Q: What does RPBE give for the (101) surface of L10 NiFe in P4/mmm (10.1 Å film)?
A: The computed band gap Eg is 0.00 eV.